## silver orthovanadate [P-1]
r2SCAN results
longest distance from Ag to its first shell of neighbours: 2.385 Å

## AgMo [Cmmm], +1% strain applied along the [001] axis
PBEsol results
longest distance from Ag to its first shell of neighbours: 2.968 Å
mean transverse strain: -0.282 %

## Ag2CuNi3Sn2 [Pmm2], biaxially strained by +2% in the (001) plane
r2SCAN results
longest distance from Ag to its first shell of neighbours: 3.054 Å
strain normal to the (001) plane: -3.632 %